DFT results

Crystal & Space group & Theory & Result \\
\hline
monoclinic Y$_{6}$C$_{2}$PTe$_{3}$ & #12 & r2SCAN & electric field gradient V$_{zz}$ at C 0.10 ×10²¹ V/m²; C-site field-gradient asymmetry parameter 0.36; electric field gradient V$_{zz}$ at P 0.55 ×10²¹ V/m²; P-site field-gradient asymmetry parameter 0.24 \\
orthorhombic AgBiPdS$_{3}$ & #19 & r2SCAN & electric field gradient V$_{zz}$ at Ag -5.81 ×10²¹ V/m²; Ag-site field-gradient asymmetry parameter 0.45; electric field gradient V$_{zz}$ at Bi -35.0 ×10²¹ V/m²; Bi-site field-gradient asymmetry parameter 0.71; unsigned quadrupole coupling constant (QCC) of Bi 357 MHz; maximum bismuth nuclear quadrupole resonance (NQR) frequency 57.0 MHz \\